[HSE12] Si4C3Ge (P-43m): density of electronic states g(E) within roughly 0.2 eV on either side of the Fermi level = 0.034 states/eV per atom
[DFT (PBEsol)] trigonal InSc4YN6 (No. 164) (remark: doubtful: the gap is so narrow that the bands may be inverted): conduction-band effective mass = 0.31 m_e
[DFT (PBEsol)] monoclinic Ca4PBiCl2 (No. 10): conduction-band effective mass = 0.30 m_e
[mBEEF] tetragonal Li2N3Br (No. 127) (remark: doubtful): directionally averaged hole effective mass (harmonic mean) = 0.995 m_e
[HSEsol] orthorhombic PtTiSi (No. 62): computed E_g = 0.00 eV
[DFT (PBEsol)] tetragonal ZnTiZr (No. 107) (remark: without LO-TO splitting): highest-frequency Γ mode without LO–TO splitting = 246 cm^-1
[r2SCAN meta-GGA] tetragonal Ga2In5As7 (No. 119): mean atomic volume = 26.8 Å3/atom
[HSE06 hybrid DFT] hexagonal Ga2CuAgO4 (No. 187): computed E_g = 1.69 eV